Calculated properties

cubic GaFeCrTi [F-43m, No. 216] | r2SCAN meta-GGA | electrons per atom (filled shells, Ti 3d): 3.0 | band centre from the valence band top (filled shells, Ti 3d): -2.17 eV | electrons per atom (filled shells, Cr 3d): 5.0 | band centre from the valence band top (filled shells, Cr 3d): -2.63 eV | electrons per atom (filled shells, Fe 3d): 7.0 | band centre from the valence band top (filled shells, Fe 3d): -1.78 eV
rhombohedral V3GaNiSe8 [R3m, No. 160] | r2SCAN meta-GGA | electrons per atom (filled shells, Ni 3d): 8.6 | band centre from the valence band top (filled shells, Ni 3d): -2.79 eV | electrons per atom (filled shells, Ga 4s): 1.1 | band centre from the valence band top (filled shells, Ga 4s): -8.02 eV | electrons per atom (filled shells, Ga 4p): 1.7 | electrons per atom (filled shells, V 3d): 3.7
Sr3Al2SbO9 [P-3m1] | r2SCAN meta-GGA | electrons per atom (filled shells, O 2p): 5.2 | band centre from the Fermi level (filled shells, O 2p): -2.29 eV
trigonal HgLiRbF6 [P312, No. 149] | r2SCAN meta-GGA | electrons per atom (filled shells, Rb 4p): 6.0 | band centre from the valence band top (filled shells, Rb 4p): -6.85 eV | electrons per atom (filled shells, Hg 5d): 9.3 | band centre from the valence band top (filled shells, Hg 5d): -5.43 eV | electrons per atom (filled shells, F 2p): 5.6 | band centre from the valence band top (filled shells, F 2p): -1.76 eV
Rb3YbV2O8 [P-3m1] | r2SCAN meta-GGA | electrons per atom (filled shells, Rb 4p): 5.9 | band centre from the valence band top (filled shells, Rb 4p): -9.01 eV | electrons per atom (filled shells, Yb 5d): 1.2 | band centre from the valence band top (filled shells, Yb 5d): -2.82 eV | electrons per atom (filled shells, Yb 4f): 13 | band centre from the valence band top (filled shells, Yb 4f): -1.22 eV
tetragonal Mg3Sc2Y [P4/mmm, No. 123] | r2SCAN meta-GGA | electrons per atom (filled shells, Y 4d): 2.5 | band centre from the Fermi level (filled shells, Y 4d): -1.10 eV | electrons per atom (filled shells, Sc 3d): 2.0 | band centre from the Fermi level (filled shells, Sc 3d): -0.88 eV
monoclinic ZrAgNaSe3 [P21/m, No. 11] | r2SCAN meta-GGA | electrons per atom (filled shells, Ag 4d): 9.8 | band centre from the valence band top (filled shells, Ag 4d): -4.42 eV | electrons per atom (filled shells, Zr 4d): 2.7 | electrons per atom (filled shells, Se 4p): 4.7 | band centre from the valence band top (filled shells, Se 4p): -2.65 eV
NiAu [P4/nmm] | r2SCAN meta-GGA | electrons per atom (filled shells, Ni 3d): 8.8 | band centre from the Fermi level (filled shells, Ni 3d): -1.92 eV | electrons per atom (filled shells, Au 5d): 9.7 | band centre from the Fermi level (filled shells, Au 5d): -4.60 eV
monoclinic Ba6P3S [P21/c, No. 14] | r2SCAN+rVV10 | electrons per atom (filled shells, Ba 5p): 6.0 | band centre from the Fermi level (filled shells, Ba 5p): -14.22 eV | electrons per atom (filled shells, P 3p): 4.9 | band centre from the Fermi level (filled shells, P 3p): -1.92 eV | electrons per atom (filled shells, S 3p): 5.5 | band centre from the Fermi level (filled shells, S 3p): -3.78 eV
LiNpBr6 [R-3] | r2SCAN+U | electrons per atom (filled shells, Np 6d): 2.4 | electrons per atom (filled shells, Np 5f): 3.8 | band centre from the valence band top (filled shells, Np 5f): -1.15 eV | electrons per atom (filled shells, Br 4p): 5.2 | band centre from the valence band top (filled shells, Br 4p): -1.25 eV
orthorhombic Y3Gd5O12 [I212121, No. 24] | r2SCAN meta-GGA | electrons per atom (filled shells, O 2p): 4.9 | band centre from the valence band top (filled shells, O 2p): -1.52 eV
KHgSb [P63/mmc] | r2SCAN+rVV10 | electrons per atom (filled shells, Sb 5p): 4.4 | band centre from the Fermi level (filled shells, Sb 5p): -1.93 eV
cubic Cu6YO8Br [Fm-3m, No. 225] | r2SCAN meta-GGA | electrons per atom (filled shells, Y 4d): 1.1 | band centre from the Fermi level (filled shells, Y 4d): -4.50 eV | electrons per atom (filled shells, Cu 3d): 9.2 | band centre from the Fermi level (filled shells, Cu 3d): -2.98 eV | electrons per atom (filled shells, Br 4p): 5.7 | band centre from the Fermi level (filled shells, Br 4p): -2.35 eV
tetragonal Cu3Pt12Ni [P4/mmm, No. 123] | r2SCAN meta-GGA | electrons per atom (filled shells, Ni 3d): 8.7 | band centre from the Fermi level (filled shells, Ni 3d): -2.05 eV | electrons per atom (filled shells, Pt 5d): 9.0 | band centre from the Fermi level (filled shells, Pt 5d): -3.49 eV | electrons per atom (filled shells, Cu 3d): 9.7 | band centre from the Fermi level (filled shells, Cu 3d): -2.31 eV
hexagonal SnLa3N [P63/mmc, No. 194] | r2SCAN+rVV10 | electrons per atom (filled shells, Sn 5p): 3.0 | band centre from the Fermi level (filled shells, Sn 5p): -1.73 eV | electrons per atom (filled shells, N 2p): 3.8 | band centre from the Fermi level (filled shells, N 2p): -3.47 eV
trigonal V2Al4O9 [P-3c1, No. 165] | r2SCAN+U | electrons per atom (filled shells, Al 3p): 0.7 | band centre from the valence band top (filled shells, Al 3p): -5.86 eV | electrons per atom (filled shells, V 3d): 3.1 | band centre from the valence band top (filled shells, V 3d): -2.36 eV | electrons per atom (filled shells, O 2p): 5.1 | band centre from the valence band top (filled shells, O 2p): -4.59 eV